First-principles data

formula & symmetry & case & theory & remark & result \\
\hline
NaTl2Ba(BO3)3 & R3 & - & a fit to the RPA's screening (on r2SCAN's bands) & - & reciprocal screening length 1.36 Å⁻¹ \\
CaTa2O6 & Pm-3 & (201) surface & r²SCAN & - & surface energy σ 1.39 J m-2 \\
Al₆InSb₇ & P6₃ & - & r2SCAN+rVV10 & - & average volume per atom 29.9 A^3/atom \\
MoBi₁₅As₈S₁₂ & P3m1 & - & r2SCAN+rVV10 & the magnetic order is undecided & maximum atomic magnetic moment μ_max 1.94 μB; magnetisation μ_0M 0.04 T; energy advantage of parallel spin alignment over the best alternative arrangement 0.0 meV per magnetic atom \\